First-principles data

With hybrid DFT (HSE06), we obtain for a 2D sheet of Hf<sub>3</sub>SeS<sub>5</sub> in No. 157 (1-layer-thick film) an ionization energy of 6.73 eV.
Calculations on Pb<sub>2</sub>Si<sub>3</sub>C<sub>5</sub>(100) in No. 5 (film 15.0 angstroms in thickness) with DFT (PBE) yield an ionization energy of 4.03 eV.
Calculations on InAl<sub>2</sub>P<sub>3</sub>(11-20) in No. 156 (film 4.0 angstroms in thickness) with DFT (PBE) yield an ionization energy of 5.72 eV.
Calculations on wurtzite ZnS(10-10) in No. 186 (film 13.1 angstroms in thickness) with DFT (PBEsol) yield an ionization energy of 5.97 eV. In the lab, ZnS (phase not stated) shows an ionisation energy of 7.5 eV.
Calculations on the (11-20) surface of CuInO2 in P3m1 (3.5 Å film) with DFT (PBE) yield an ionization energy of 5.05 eV.
With DFT (PBEsol), we obtain for a (11-20) surface slab of ordered Mg<sub>0.5</sub>Cd<sub>0.5</sub>S (film thickness ~8 Å, {110}-oriented with respect to the parent cubic axes) an ionization energy of 6.30 eV.
Calculations on the (11-20) surface of InGaSb2 in P3m1 (8.9 Å film) with HSE03 yield an ionization energy of 5.02 eV.
With DFT-LDA, we obtain for a sheet of Zr2TiSnN4Cl4 in Fmm2 (1 layer) an ionization energy of 6.82 eV.
With HSE06@PBE, we obtain for the (11-20) surface of Ga2PAs in P3m1 (7.9 Å film) an ionization energy of 5.72 eV.
Calculations on CdSnO<sub>3</sub>(100) in No. 12 (film 17.4 angstroms in thickness) with DFT (r2SCAN) yield an ionization energy of 7.12 eV.
Calculations on PbFCl-type LaOCl(101) (film 14.2 angstroms in thickness) with DFT (r2SCAN) yield an ionization energy of 6.41 eV.
With HSE06@PBE, we obtain for ZrO<sub>2</sub>(100) in No. 29 (film 5.3 angstroms in thickness) an ionization energy of 8.52 eV.
With DFT (PBEsol), we obtain for the (001) surface of LiAlO2 in P41212 (6.3 Å film) an ionization energy of 6.39 eV.
Calculations on a 2D sheet of tetragonal SnO (3L) with DFT-LDA yield an ionization energy of 4.55 eV. Experiment gives SnO (P4/nmm) an ionisation energy of 4.65 eV (film, p-type, measured in air, photoelectron spectroscopy in air).
Calculations on a sheet of InGaSe2 in R3m (1 layer) with PBE0@PBE (remark: doubtful) yield an ionization energy of 6.86 eV.
Calculations on a 2D sheet of BP in No. 194 (2L) with rev-vdW-DF2 yield an ionization energy of 5.37 eV.